First-principles data

GB diffusion of Cr in the Σ5 (310)[001] symmetric tilt GB of fcc Au by DFT (PBEsol) (remark: the same calculation in r2SCAN missed its lab check; may depend on the cell's width; metastable, as the host can rebuild around the defect) -> segregation energy from the Au lattice interior, most stable bulk site as reference (negative = stable segregation) -0.02 eV